Si<sub>0.5</sub>Ge<sub>0.5</sub>(100)-(2×1) with one H per dimer atom, after F substitution of 4.9 H per nm², removal of one surface atom as GeF4(g), lateral cell area of 1.23 nm² | rev-vdW-DF2//r2SCAN+rVV10 (remark: not checked against measurements; a rebuilt layer, which a real surface needn't reach; an upper bound; one random arrangement of the alloy) | removal energy at the easiest site found, with any ligands taken from the surface: 5.90 eV
anatase TiO<sub>2</sub>(101), initially without adsorbates, modified by swapping 5.2 O per square nanometre for 2 Br apiece, removal of one surface atom as TiBr4(g), lateral cell area of 1.16 nm² | rev-vdW-DF2//r2SCAN+rVV10 (remark: not checked against measurements; a rebuilt layer, which a real surface needn't reach; an upper bound) | removal energy at the easiest site found, with any ligands taken from the surface: 3.59 eV
HCl-covered Ge(100), 4.7 molecules/nm² adsorbed on the clean p(2×2) buckled-dimer reconstruction, removal of one surface atom as GeCl2(g), lateral cell area of 1.28 nm² | rev-vdW-DF2//r2SCAN+rVV10 (remark: not checked against measurements; a rebuilt layer, which a real surface needn't reach; an upper bound) | removal energy at the easiest site found, with any ligands taken from the surface: 1.72 eV
MoS<sub>2</sub> monolayer with an H adatom density of 5.7 nm⁻², removal of one surface atom as H2S(g), lateral cell area of 1.40 nm² | rev-vdW-DF2//r2SCAN+rVV10 (remark: not checked against measurements; an upper bound; this coverage is unstable against its neighbours, or a lower structure was missed) | removal energy at the easiest site found, with any ligands taken from the surface: -1.59 eV
Cl-adsorbed Cu(100) (θ = 11.8 Cl/nm², initially adsorbate-free surface), removal of one surface atom as CuCl(g), lateral cell area of 1.01 nm² | RPBE//r2SCAN+rVV10 (remark: not checked against measurements; a rebuilt layer, which a real surface needn't reach; an upper bound) | removal energy at the easiest site found, with any ligands taken from the surface: 2.19 eV
hydroxylated monoclinic HfO<sub>2</sub> (-111) slab, 2.3 terminal OH and 2.3 bridging OH per nm², 4.6 OH per nm² replaced by F, removal of one surface atom as HfF4(g), lateral cell area of 1.31 nm² | RPBE//r2SCAN+rVV10 (remark: not checked against measurements; an upper bound) | removal energy at the easiest site found, with any ligands taken from the surface: 4.87 eV
rearranged form of bare C54-TiSi2(001), removal of one surface atom as Ti(g), lateral cell area of 1.57 nm² | rev-vdW-DF2//r2SCAN+rVV10 (remark: not checked against measurements; an upper bound) | removal energy at the easiest site found, with any ligands taken from the surface: 7.10 eV
initially bare Al(111), after adsorbing 1.2 O per nm², removal of one surface atom as Al(g), 0.83 nm² cell | RPBE//r2SCAN+rVV10 (remark: not checked against measurements; an upper bound) | removal energy at the easiest site found, with any ligands taken from the surface: 3.99 eV
4H-SiC(0001), with one H on each top Si atom, after adsorbing 6.1 HCl per nm², removal of one surface atom as SiHCl2(g), 0.98 nm² cell | RPBE//r2SCAN+rVV10 (remark: not checked against measurements; a rebuilt layer, which a real surface needn't reach; an upper bound; on the hexagonally stacked one of this polytype's two terraces) | removal energy at the easiest site found, with any ligands taken from the surface: 1.62 eV
initially bare TiN(100) after replacing 11.2 N per nm² with O, removal of one surface atom as NO(g), lateral cell area of 0.71 nm² | RPBE//r2SCAN+rVV10 (remark: not checked against measurements; an upper bound; the slab may be too thin) | removal energy at the easiest site found, with any ligands taken from the surface: 8.12 eV
hydroxylated rutile SnO2(110), with 4.7 terminal OH and 4.7 bridging OH per nm², after adsorbing 6.2 HCl per nm², removal of one surface atom as H2O(g), lateral cell area of 1.29 nm² | rev-vdW-DF2//r2SCAN+rVV10 (remark: not checked against measurements; an upper bound; sensitive to the slab's thickness) | removal energy at the easiest site found, with any ligands taken from the surface: 1.06 eV
(0001) face of β-Si<sub>3</sub>N<sub>4</sub> (6.0 NH<sub>2</sub> + 6.0 NH per nm²) after adsorption of 2.7 HCl per nm², removal of one surface atom as NH3(g), lateral cell area of 1.50 nm² | r2SCAN+rVV10 (remark: not checked against measurements; an upper bound) | removal energy at the easiest site found, with any ligands taken from the surface: 1.13 eV
silicon (100) surface, initially bare with p(2×2) buckled dimers, with 8.5 × 10¹⁴ H atoms/cm² adsorbed, removal of one surface atom as SiH2(g), lateral cell area of 1.18 nm² | RPBE//r2SCAN+rVV10 (remark: not checked against measurements; a rebuilt layer, which a real surface needn't reach; an upper bound) | removal energy at the easiest site found, with any ligands taken from the surface: 3.82 eV
I-covered NiAl(110) at a coverage of 8.7 I atoms/nm², starting from the clean surface, removal of one surface atom as AlI3(g), lateral cell area of 0.92 nm² | r2SCAN+rVV10 (remark: not checked against measurements; a rebuilt layer, which a real surface needn't reach; an upper bound) | removal energy at the easiest site found, with any ligands taken from the surface: 1.08 eV
rearranged hydroxylated (OH-terminated) hexagonal La<sub>2</sub>O<sub>3</sub>(0001) surface at an adsorbed HF coverage of 1.7 nm⁻², removal of one surface atom as H2O(g), lateral cell area of 1.20 nm² | RPBE//r2SCAN+rVV10 (remark: not checked against measurements; a rebuilt layer, which a real surface needn't reach; an upper bound) | removal energy at the easiest site found, with any ligands taken from the surface: 0.56 eV
AlN(10-10) slab with 4.3 HBr per nm² adsorbed on its originally bare surface, removal of one surface atom as NH3(g), lateral cell area of 0.93 nm² | RPBE//r2SCAN+rVV10 (remark: not checked against measurements; an upper bound) | removal energy at the easiest site found, with any ligands taken from the surface: 4.83 eV